Calculated properties

Within HISS, Zn2CdS2Se (space group C222) is found to have a calculated smallest direct gap of 2.396 eV.

SnCuLaS3 (space group P2_1/m) (+2% biaxial strain in the (001) plane, other dimensions held) was studied in r²SCANh, where its calculated smallest direct gap equals 2.348 eV.

Ca4GeS5 (space group I4) (on the lattice of Ca4GeSe5) was studied in HSE, where its calculated smallest direct gap equals 3.681 eV.

Lu2Cl3I3 (space group P-6) (on the lattice of La2Cl3I3) was studied in HSE, where its calculated smallest direct gap equals 4.056 eV.